Relaxed structures from a DFT study of Mg on B's site next to a vacancy of N in BN (F-43m)

They can include metastable forms and reference structures, such as a clean host or a free molecule. Learned potentials proposed many of the starting structures, and made any amorphous part.

A periodic cell (B255MgN255, charge -1, net moment 1 μB), relaxed in r2SCAN:
511
Lattice="0 14.4384 0 0 0 -14.4384 -14.4384 0 0" pbc="T T T"
B -10.834 3.612 -14.436
B -12.643 5.419 -14.432
B -9.031 5.415 -14.433
B -7.221 7.219 -14.437
B -0.001 7.218 -14.428
B -5.411 9.021 -14.435
B -1.796 9.015 -14.427
B -3.605 10.823 -14.433
N -0.911 4.479 -13.565
N -2.727 6.308 -13.555
N -11.705 8.125 -13.558
N -13.529 9.951 -13.557
N -11.73 0.9 -13.539
N -8.122 0.903 -13.538
N -4.517 0.898 -13.54
N -0.906 0.895 -13.542
N -13.539 2.693 -13.547
N -9.929 2.708 -13.536
N -6.322 2.705 -13.539
N -2.717 2.695 -13.545
N -11.739 4.51 -13.532
N -8.126 4.512 -13.535
N -4.522 4.505 -13.543
N -13.541 6.316 -13.536
N -9.936 6.316 -13.527
N -6.32 6.315 -13.537
N -8.123 8.121 -13.535
N -4.512 8.119 -13.535
N -0.895 8.116 -13.531
N -9.917 9.933 -13.541
N -6.316 9.925 -13.536
N -2.703 9.922 -13.532
N -11.724 11.742 -13.544
N -8.118 11.734 -13.538
N -4.511 11.729 -13.535
N -0.901 11.732 -13.537
N -13.535 13.536 -13.54
N -9.923 13.54 -13.539
N -6.317 13.535 -13.538
N -2.71 13.533 -13.538
B -9.022 0.001 -12.635
B -10.83 1.802 -12.635
B -7.222 1.805 -12.635
B -3.617 1.798 -12.638
B -0.005 1.794 -12.641
B -12.642 3.594 -12.643
B -9.029 3.611 -12.632
B -5.42 3.606 -12.637
B -1.817 3.596 -12.645
B -10.85 5.414 -12.618
B -7.223 5.415 -12.632
B -3.616 5.406 -12.642
B -0.04 5.398 -12.646
B -9.031 7.221 -12.629
B -5.412 7.217 -12.633
B -1.792 7.188 -12.62
B -12.635 7.255 -12.636
B -14.408 9.022 -12.623
B -10.823 9.033 -12.639
B -7.219 9.023 -12.632
B -3.598 9.015 -12.624
B -12.626 10.839 -12.642
B -9.019 10.833 -12.636
B -5.412 10.825 -12.631
B -1.797 10.82 -12.625
B -10.824 12.639 -12.637
B -7.217 12.634 -12.634
B -3.609 12.629 -12.632
B 0.001 12.631 -12.635
B -12.634 14.436 -12.637
B -5.417 14.436 -12.635
B -1.808 14.433 -12.636
N -0.983 6.21 -11.812
N -13.428 8.224 -11.817
N -13.537 0.896 -11.735
N -9.925 0.901 -11.732
N -6.321 0.901 -11.733
N -2.714 0.895 -11.735
N -11.732 2.698 -11.733
N -8.124 2.707 -11.731
N -4.524 2.696 -11.735
N -0.913 2.686 -11.741
N -13.55 4.469 -11.745
N -9.934 4.511 -11.726
N -6.321 4.51 -11.732
N -2.737 4.478 -11.74
N -11.771 6.315 -11.691
N -8.126 6.317 -11.729
N -4.515 6.313 -11.734
N -9.93 8.123 -11.729
N -6.318 8.121 -11.73
N -2.702 8.116 -11.723
N -8.12 9.928 -11.732
N -4.512 9.926 -11.729
N -0.896 9.929 -11.725
N -11.699 9.964 -11.738
N -13.533 11.737 -11.734
N -9.914 11.745 -11.734
N -6.317 11.732 -11.731
N -2.709 11.732 -11.73
N -11.728 13.538 -11.734
N -8.118 13.539 -11.733
N -4.515 13.535 -11.732
N -0.904 13.535 -11.733
B -1.818 5.398 -10.868
B -12.617 9.053 -10.861
B -10.827 -0.001 -10.83
B -7.22 0.001 -10.829
B -12.635 1.796 -10.83
B -9.023 1.803 -10.829
B -5.42 1.801 -10.831
B -1.813 1.794 -10.833
B -10.828 3.598 -10.827
B -7.222 3.611 -10.829
B -3.622 3.598 -10.837
B -0.014 3.581 -10.842
B -12.661 5.299 -10.802
B -9.031 5.417 -10.825
B -5.414 5.414 -10.831
B -10.845 7.226 -10.814
B -7.22 7.22 -10.828
B -3.6 7.218 -10.83
B -9.025 9.028 -10.828
B -5.411 9.023 -10.827
B -1.794 9.022 -10.798
B -10.816 10.846 -10.834
B -7.217 10.83 -10.828
B -3.614 10.833 -10.822
B 0.001 10.827 -10.827
B -12.632 12.634 -10.831
B -9.018 12.639 -10.83
B -5.417 12.635 -10.827
B -1.806 12.631 -10.827
B -3.614 14.435 -10.83
B -0.002 14.434 -10.83
Mg -14.154 6.981 -10.543
N -11.729 0.898 -9.926
N -8.121 0.903 -9.926
N -4.518 0.899 -9.927
N -0.906 0.896 -9.927
N -13.537 2.69 -9.927
N -9.925 2.702 -9.925
N -6.32 2.707 -9.927
N -2.719 2.692 -9.929
N -11.733 4.487 -9.913
N -8.125 4.513 -9.926
N -4.516 4.509 -9.928
N -0.917 4.468 -9.94
N -9.932 6.318 -9.922
N -6.318 6.317 -9.926
N -2.708 6.316 -9.931
N -8.122 8.123 -9.925
N -4.514 8.123 -9.924
N -11.7 8.164 -9.92
N -13.535 9.942 -9.925
N -9.911 9.945 -9.925
N -6.317 9.928 -9.925
N -2.729 9.951 -9.919
N -11.726 11.74 -9.926
N -8.116 11.738 -9.926
N -4.52 11.739 -9.924
N -0.905 11.737 -9.923
N -13.536 13.537 -9.926
N -9.923 13.539 -9.926
N -6.319 13.539 -9.926
N -2.712 13.536 -9.925
N -0.989 8.224 -9.819
B -14.413 5.298 -9.051
B -9.022 0.001 -9.024
B -5.417 0.001 -9.024
B -10.827 1.798 -9.023
B -7.22 1.807 -9.024
B -3.615 1.8 -9.026
B -0.002 1.796 -9.025
B -12.628 3.586 -9.018
B -9.026 3.611 -9.023
B -5.415 3.611 -9.026
B -1.815 3.593 -9.032
B -10.837 5.421 -9.02
B -7.22 5.416 -9.024
B -3.604 5.419 -9.033
B -9.026 7.223 -9.022
B -5.412 7.221 -9.025
B -12.559 7.324 -8.951
B -1.807 7.255 -9.025
B -10.814 9.048 -9.024
B -7.219 9.026 -9.023
B -3.613 9.031 -9.018
B -0.033 9.053 -9.007
B -12.636 10.834 -9.026
B -9.017 10.837 -9.024
B -5.417 10.832 -9.021
B -1.813 10.839 -9.016
B -10.827 12.637 -9.024
B -7.218 12.637 -9.023
B -3.615 12.637 -9.021
B -0.002 12.634 -9.023
B -12.634 14.436 -9.024
B -1.808 14.436 -9.024
N -0.863 6.315 -8.162
N -13.536 0.898 -8.119
N -9.924 0.901 -8.12
N -6.319 0.905 -8.121
N -2.711 0.9 -8.12
N -11.727 2.694 -8.117
N -8.123 2.708 -8.121
N -4.514 2.707 -8.123
N -0.905 2.698 -8.122
N -13.524 4.487 -8.123
N -9.929 4.513 -8.121
N -6.319 4.512 -8.122
N -2.704 4.51 -8.129
N -11.721 6.327 -8.111
N -8.122 6.318 -8.12
N -4.513 6.317 -8.122
N -9.919 8.13 -8.117
N -6.318 8.123 -8.12
N -2.73 8.125 -8.096
N -13.529 8.164 -8.091
N -11.725 9.943 -8.115
N -8.118 9.931 -8.119
N -4.519 9.932 -8.115
N -0.909 9.964 -8.089
N -13.536 11.74 -8.116
N -9.922 11.738 -8.119
N -6.318 11.735 -8.118
N -2.715 11.742 -8.114
N -11.729 13.538 -8.119
N -8.12 13.539 -8.12
N -4.516 13.54 -8.119
N -0.905 13.538 -8.118
B -10.828 0 -7.218
B -7.219 0.002 -7.218
B -3.612 0.001 -7.218
B -0.001 -0.001 -7.217
B -12.633 1.798 -7.217
B -9.024 1.806 -7.219
B -5.415 1.807 -7.22
B -1.806 1.802 -7.22
B -14.437 3.598 -7.218
B -10.829 3.609 -7.219
B -7.22 3.612 -7.22
B -3.608 3.612 -7.224
B -12.63 5.421 -7.228
B -9.025 5.417 -7.218
B -5.413 5.417 -7.222
B -1.789 5.414 -7.24
B -14.424 7.225 -7.235
B -10.821 7.225 -7.211
B -7.219 7.221 -7.219
B -3.614 7.224 -7.216
B -12.633 9.048 -7.205
B -9.021 9.028 -7.217
B -5.416 9.026 -7.216
B -1.81 9.033 -7.213
B -10.827 10.837 -7.217
B -7.218 10.831 -7.217
B -3.613 10.833 -7.215
B -0.005 10.846 -7.206
B -12.634 12.637 -7.217
B -9.022 12.637 -7.218
B -5.416 12.636 -7.217
B -1.809 12.639 -7.214
N -11.73 0.901 -6.314
N -8.121 0.905 -6.316
N -4.514 0.905 -6.316
N -0.904 0.901 -6.315
N -13.535 2.701 -6.315
N -9.926 2.707 -6.316
N -6.318 2.709 -6.317
N -2.708 2.707 -6.319
N -11.73 4.513 -6.319
N -8.122 4.513 -6.317
N -4.511 4.513 -6.32
N -0.897 4.511 -6.324
N -13.532 6.318 -6.322
N -9.921 6.32 -6.311
N -6.317 6.317 -6.316
N -2.699 6.316 -6.326
N -11.727 8.13 -6.31
N -8.119 8.124 -6.314
N -4.518 8.122 -6.309
N -0.901 8.123 -6.32
N -13.535 9.945 -6.301
N -9.923 9.932 -6.313
N -6.318 9.929 -6.313
N -2.713 9.933 -6.308
N -11.729 11.738 -6.312
N -8.12 11.735 -6.314
N -4.515 11.735 -6.312
N -0.906 11.745 -6.304
N -13.536 13.539 -6.313
N -9.924 13.539 -6.314
N -6.318 13.539 -6.315
N -2.711 13.54 -6.313
B -12.633 0.001 -5.413
B -9.024 0.002 -5.414
B -5.415 0.002 -5.414
B -1.807 0.001 -5.413
B -10.829 1.806 -5.414
B -7.22 1.807 -5.415
B -3.611 1.806 -5.416
B 0 1.803 -5.414
B -12.633 3.611 -5.416
B -9.025 3.611 -5.415
B -5.414 3.612 -5.417
B -1.804 3.611 -5.419
B -14.435 5.417 -5.421
B -10.828 5.417 -5.415
B -7.219 5.416 -5.415
B -3.604 5.415 -5.421
B -12.632 7.223 -5.416
B -9.021 7.221 -5.411
B -5.415 7.221 -5.413
B -1.801 7.22 -5.421
B -10.827 9.028 -5.411
B -7.218 9.025 -5.412
B -3.612 9.026 -5.411
B 0.001 9.028 -5.415
B -12.633 10.837 -5.407
B -9.023 10.831 -5.413
B -5.415 10.83 -5.411
B -1.807 10.833 -5.409
B -10.828 12.637 -5.413
B -7.219 12.635 -5.413
B -3.612 12.635 -5.411
B -0.002 12.639 -5.408
N -13.536 0.903 -4.511
N -9.926 0.905 -4.511
N -6.318 0.904 -4.512
N -2.709 0.903 -4.512
N -11.731 2.708 -4.513
N -8.122 2.709 -4.512
N -4.514 2.708 -4.514
N -0.903 2.707 -4.515
N -13.536 4.513 -4.515
N -9.927 4.513 -4.512
N -6.318 4.513 -4.514
N -2.706 4.512 -4.516
N -11.73 6.318 -4.512
N -8.12 6.318 -4.511
N -4.51 6.316 -4.515
N -0.901 6.317 -4.516
N -13.535 8.123 -4.512
N -9.924 8.124 -4.509
N -6.317 8.122 -4.509
N -2.707 8.121 -4.513
N -11.728 9.931 -4.508
N -8.12 9.928 -4.51
N -4.514 9.928 -4.508
N -0.903 9.928 -4.51
N -13.535 11.738 -4.506
N -9.924 11.735 -4.51
N -6.317 11.733 -4.51
N -2.71 11.734 -4.508
N -11.73 13.539 -4.51
N -8.121 13.538 -4.511
N -4.514 13.538 -4.51
N -0.904 13.539 -4.508
B -10.828 0.002 -3.609
B -7.219 0.001 -3.609
B -3.611 0 -3.61
B -0.001 0.001 -3.61
B -12.634 1.807 -3.61
B -9.025 1.807 -3.61
B -5.416 1.806 -3.611
B -1.807 1.805 -3.612
B -10.83 3.612 -3.61
B -7.221 3.611 -3.611
B -3.611 3.61 -3.613
B -0.001 3.611 -3.612
B -12.634 5.416 -3.61
B -9.025 5.416 -3.609
B -5.415 5.414 -3.612
B -1.804 5.415 -3.613
B -10.829 7.221 -3.609
B -7.219 7.22 -3.609
B -3.608 7.219 -3.611
B 0.001 7.22 -3.61
B -12.633 9.026 -3.609
B -9.022 9.025 -3.608
B -5.414 9.024 -3.607
B -1.804 9.023 -3.609
B -10.827 10.831 -3.608
B -7.218 10.829 -3.608
B -3.61 10.828 -3.606
B 0 10.83 -3.608
B -12.633 12.637 -3.608
B -9.023 12.635 -3.609
B -5.414 12.634 -3.608
B -1.806 12.634 -3.607
N -11.731 0.905 -2.709
N -8.122 0.904 -2.708
N -4.514 0.902 -2.709
N -0.904 0.901 -2.711
N -13.537 2.707 -2.71
N -9.927 2.709 -2.708
N -6.319 2.707 -2.709
N -2.71 2.705 -2.712
N -11.732 4.512 -2.709
N -8.124 4.513 -2.708
N -4.515 4.51 -2.712
N -0.904 4.51 -2.711
N -13.536 6.317 -2.709
N -9.926 6.317 -2.708
N -6.319 6.316 -2.709
N -2.708 6.315 -2.71
N -11.73 8.123 -2.708
N -8.119 8.122 -2.707
N -4.512 8.12 -2.707
N -0.902 8.121 -2.708
N -13.535 9.928 -2.708
N -9.923 9.929 -2.708
N -6.316 9.927 -2.706
N -2.707 9.925 -2.706
N -11.728 11.735 -2.708
N -8.12 11.733 -2.707
N -4.512 11.731 -2.705
N -0.903 11.732 -2.707
N -13.536 13.539 -2.709
N -9.925 13.539 -2.708
N -6.317 13.537 -2.707
N -2.709 13.535 -2.707
B -12.634 0.001 -1.807
B -9.024 0.002 -1.806
B -5.415 -0.001 -1.805
B -10.83 1.807 -1.805
B -7.221 1.806 -1.806
B -3.613 1.803 -1.808
B -0.003 1.801 -1.81
B -12.636 3.611 -1.805
B -9.027 3.612 -1.804
B -5.418 3.609 -1.808
B -1.808 3.606 -1.81
B -10.832 5.417 -1.803
B -7.222 5.414 -1.805
B -3.613 5.412 -1.809
B -0.002 5.415 -1.804
B -12.635 7.221 -1.802
B -9.023 7.221 -1.805
B -5.416 7.217 -1.806
B -1.804 7.217 -1.802
B -14.437 9.023 -1.801
B -10.826 9.026 -1.806
B -7.217 9.024 -1.804
B -3.606 9.021 -1.801
B -12.631 10.832 -1.807
B -9.021 10.83 -1.805
B -5.412 10.827 -1.802
B -1.803 10.825 -1.802
B -10.827 12.636 -1.806
B -7.218 12.634 -1.805
B -3.609 12.631 -1.803
B 0.001 12.635 -1.807
B -1.806 14.436 -1.807
N -13.537 0.899 -0.908
N -9.926 0.905 -0.904
N -6.319 0.902 -0.905
N -2.711 0.898 -0.907
N -11.733 2.707 -0.904
N -8.124 2.708 -0.904
N -4.517 2.703 -0.907
N -0.906 2.696 -0.914
N -13.538 4.509 -0.906
N -9.93 4.513 -0.901
N -6.322 4.51 -0.905
N -2.715 4.505 -0.912
N -11.732 6.317 -0.904
N -8.125 6.316 -0.901
N -4.519 6.314 -0.909
N -0.905 6.313 -0.905
N -13.534 8.123 -0.904
N -9.919 8.122 -0.909
N -6.317 8.12 -0.902
N -2.707 8.119 -0.902
N -11.725 9.932 -0.909
N -8.118 9.928 -0.904
N -4.511 9.924 -0.901
N -0.901 9.926 -0.903
N -13.534 11.739 -0.91
N -9.922 11.735 -0.905
N -6.315 11.731 -0.902
N -2.707 11.729 -0.902
N -11.729 13.54 -0.907
N -8.12 13.538 -0.904
N -4.513 13.534 -0.903
N -0.904 13.535 -0.905
B -10.828 0.001 -0.002
B -7.219 0 -0.001
B -12.636 1.8 -0.005
B -9.026 1.806 -0.001
B -5.418 1.803 -0.003
B -1.81 1.798 -0.007
B -7.223 3.61 -0.001
B -3.616 3.605 -0.006
B -0.008 3.598 -0.012
B -5.419 5.412 -0.003
B -1.813 5.406 -0.006
B -10.825 7.224 -0.004
B -3.612 7.212 -0.002
B -12.628 9.031 -0.003
B -9.021 9.026 -0.002
B -14.432 10.833 -0.004
B -10.825 10.833 -0.003
B -7.216 10.828 0
B -12.631 12.637 -0.005
B -9.021 12.635 -0.002
B -5.413 12.631 0.001
B -1.804 12.629 0.001
B -3.612 14.434 -0.002
B -0.001 14.435 -0.004
